Crystal	Symmetry	System	Theory	Result
ZnCd3S2Te2	Fmm2	-	LDA+U	theoretical direct band gap 0.544 eV
monoclinic Y₂InCu₃O₆	C2/m	at 12 GPa	LDA	theoretical direct band gap 2.166 eV
NaLiBe2Sb2	P-3m1	-	HSE06	theoretical direct band gap 2.141 eV
TiZr2S3Se3	P3m1	-	r²SCAN+D3(BJ)	theoretical direct band gap 0.503 eV
monoclinic CaTlSbI₄Br₂	C2	-	TASK	theoretical direct band gap 3.259 eV
tetragonal BeZnSi₂Sb₄	I4̄	-	HSE06	theoretical direct band gap 1.445 eV; hole eff. mass (directional harmonic avg.) 0.164 mₑ
tetragonal Cs₂SrMgBi₂	P4̄m2	-	HSE12	theoretical direct band gap 1.330 eV; hole eff. mass (directional harmonic avg.) 0.709 mₑ; G_VRH 8.82 GPa; Hill-averaged Young's modulus 22.40 GPa; elastic modulus C11 32.53 GPa; elastic modulus C12 10.06 GPa
cubic LiVOsPb	F4̄3m	-	PBE0	theoretical direct band gap 1.935 eV